Simulation summary

1. reaction Ru(CH2CHCHCH2)(PhEt)* → Ru(PhEt)* + CH2CHCHCH2* on Ru(0001) precovered with 7.5 NH per nm², 1.59 nm² cell, PhEt: ethylbenzene: rev-vdW-DF2 (remark: this method missed its lab check on clean surfaces' barriers; a lower path may have been missed; only an estimate, as no saddle converged) activation energy from the adsorbed reactant 1.52 eV, ETS relative to the gas-phase reactant 0.43 eV
2. dissociation of adsorbed CH2C(O)CHC(CH)O into adsorbed CH2C(O)CHC(C)O and H on Mo(321): optB88-vdW//rev-vdW-DF2 (remark: the same calculation in rev-vdW-DF2 missed its lab check) activation energy from the adsorbed reactant 0.33 eV